DFT results

HSE06 gives Mo2SeTe3 (space group Cm) a computed smallest direct gap of 1.422 eV and a hole mass (harmonic mean over directions) of 1.231 m_e.
HSE06 gives the monoclinic Ba2Bi2O2Te3 (0 1 0) surface (space group No. 12) (4.3 Å film) a computed smallest direct gap of 2.490 eV.